## wurtzite GaN (space group P63mc), Al on Ga's site next to interstitial H, net spin 1 μB at charge 0 and 0 μB at charge -1
DD-r²SCAN + one-dimensional multiphonon theory with HSE06 coupling results
remark: one charge is never the lowest (negative U); the pair isn't bound at some charges; such values missed their lab check badly, and real capture can be far faster
electron capture cross-section σn at room temperature via direct multiphonon emission, defect charge q = 0 before capture: 3e-14 cm²

## the reaction SiHCl3* → SiHCl2* + Cl* on Ni-terminated δ-Ni2Si(100) (axes b < a < c) precovered with 22.9 Ni per nm², 1.05 nm² cell
harmonic transition-state theory on optB88-vdW//rev-vdW-DF2 results
remark: the same calculation in rev-vdW-DF2 missed its lab check on clean surfaces' barriers; an adsorbed state may be short-lived; it may split as it lands; the saddle is mainly another motion than the bond's breaking
base-10 logarithm of the forward reaction rate constant in s⁻¹ at 200 °C: 10.1
base-10 logarithm of the forward reaction rate constant in s⁻¹ at 300 °C: 10.5
base-10 logarithm of the forward reaction rate constant in s⁻¹ at 400 °C: 10.8

## wurtzite AlN (space group P63mc), interstitial As, neutral, 1 unpaired electron
DFT (PBEsol) results
smallest eigenvalue of the on-site force-constant matrix of As: 4.6 eV/Å²
As self-force constant in the principal direction of intermediate stiffness: 23.6 eV/Å²
largest eigenvalue of the on-site force-constant matrix of As: 34.6 eV/Å²

## loss of one O atom from adsorbed POF3 to the Pt(111) surface, leaving PF3* and O*
harmonic transition-state theory on rev-vdW-DF2 results
remark: this method missed its lab check on barriers; the barrier may be too low, as DFT didn't follow the whole path
base-10 logarithm of the forward reaction rate constant in s⁻¹ at 200 °C: 4.5
base-10 logarithm of the forward reaction rate constant in s⁻¹ at 300 °C: 5.7
base-10 logarithm of the forward reaction rate constant in s⁻¹ at 400 °C: 6.5
300 °C reverse rate constant per site at unit coverages, log10(k/s⁻¹): 6.5
log10 of the reactive sticking probability at 300 °C: -7.5

## MgO(100) with each replaced O exchanged for 2 F, 0.7 per nm², starting from the bare surface, recoil ejection of F from the surface, fluorine at a depth of 1.86 Å from the slab's highest atom, attached through 5 F–Mg bonds, recoiling perpendicularly outward, 0 K, 1.41 nm² cell
HSE06 on r²SCAN geometries results
remark: not checked against measurements
frozen-geometry removal energy E_rem of neutral F: 7.20 eV

## cleavage of SiH3CH3* into SiH2CH3* + H* on a Mo3Si(110) slab terminated by Si and pre-covered by 3.7 PF3 per nm², surface cell area 1.35 nm²
rev-vdW-DF2 results
remark: this method missed its lab check on clean surfaces' barriers; the layer rearranges into a higher form than its reference, and a lower one may exist; the saddle has no imaginary mode on a rigid slab
Ea from the adsorbed reactant: 0.11 eV
reverse reaction barrier with respect to separately adsorbed products: 0.18 eV

## Ga2O3 (amorphous), O atom (bonded to 3 Ga; 2.63 Å from the defect) at an O vacancy with one H 3.0 Å away (charge -1; as H on metal; the missing O was bonded to 3 Ga; the metals nearest to the vacant site are Ga at 1.0 Å, Ga at 1.8 Å, Ga at 2.5 Å, Ga at 3.0 Å and Ga at 3.2 Å)
LAK on r²SCAN geometries results
remark: such values missed their lab check; a learned potential made the glass; metals trap two of the electrons; includes a lasting rearrangement of the glass
¹⁷O QCC (C_Q): 5.57 MHz

## c-BN, Va_B-Si_B associate, minimum-energy configuration at every charge state
HSE06 hybrid DFT results
remark: not checked against measurements
(0/−) thermodynamic transition level above the valence band edge: 2.15 eV
pressure derivative of the (0/-1) level position above the valence-band maximum: 3 meV/GPa
∂(E_CBM − ε(0/-1))/∂P: 0 meV/GPa